DFT results

Ba3Er2O5Cl2 (space group I4/mmm) was studied in r2SCAN shifted to the HSE06 gap, where its n_⊥c (λ = 589 nm) equals 1.90 and its index of refraction for c-polarized light (589 nm) equals 1.91. Within r2SCAN+rVV10 shifted to the HSE06 gap, BiErK2Se4 (space group P2/m) is found to have a refractive index at 589 nm nearly normal to the ab plane of 2.63, a RI at 589 nm (vibration direction 5° from a) of 2.98 and a b-axis refractive index at 589 nm of 2.98. Within r2SCAN shifted to the HSE06 gap, ScMgAgF6 (space group P-31c) is found to have a n_⊥c (λ = 589 nm) of 1.50 and an index of refraction for c-polarized light (589 nm) of 1.48. Within r2SCAN+rVV10 shifted to the HSE06 gap, CsRb3Se2 (space group Pmc21) is found to have a refractive index n_a at 589 nm of 2.02, a b-axis refractive index at 589 nm of 2.05 and an index of refraction for c-polarized light (589 nm) of 2.04. GdBe2B5O11 (space group Pna21) was studied in r2SCAN shifted to the HSE06 gap, where its refractive index n_a at 589 nm equals 1.62, its b-axis refractive index at 589 nm equals 1.63 and its index of refraction for c-polarized light (589 nm) equals 1.61. Within r2SCAN+rVV10 shifted to the HSE06 gap, CrO3 (space group Pmc21) is found to have a refractive index n_a at 589 nm of 2.33, a b-axis refractive index at 589 nm of 2.52 and an index of refraction for c-polarized light (589 nm) of 2.23. When CrO3 (Ama2) is measured, the refractive index is 1.634 (film, at 193 nm) and the refractive index is 1.722 (film, at 248 nm). Within r2SCAN+rVV10 shifted to the HSE06 gap, C13H22O (space group P21) is found to have a b-axis refractive index at 589 nm of 1.58, a RI at 589 nm (24° from the c axis) of 1.60 and a RI at 589 nm (vibration direction 38° from a) of 1.64. Within r2SCAN shifted to the HSE06 gap, ZrBa2H8 (space group Pnma) is found to have a refractive index n_a at 589 nm of 2.10, a b-axis refractive index at 589 nm of 2.07 and an index of refraction for c-polarized light (589 nm) of 2.11. beta-ZnCePO was studied in r2SCAN shifted to the HSE06 gap, where its n_⊥c (λ = 589 nm) equals 3.74 and its index of refraction for c-polarized light (589 nm) equals 3.23. Within r2SCAN shifted to the HSE06 gap, Pt4BaP6 (space group C2/c) is found to have a RI at 589 nm (6° from the c axis) of 4.71, a b-axis refractive index at 589 nm of 4.80 and a refractive index at 589 nm for light polarized almost perpendicular to the bc plane of 4.96. Within r2SCAN+U shifted to the HSE06 gap, PbFeGe3O7(OH)2·H2O (space group P21/m) is found to have a RI at 589 nm (vibration direction 26° from a) of 1.90, a b-axis refractive index at 589 nm of 1.93 and a RI at 589 nm (48° from the c axis) of 1.93. Within r2SCAN+rVV10 shifted to the HSE06 gap, Mg2BaP2 (space group P-3m1) is found to have a n_⊥c (λ = 589 nm) of 3.01 and an index of refraction for c-polarized light (589 nm) of 3.08.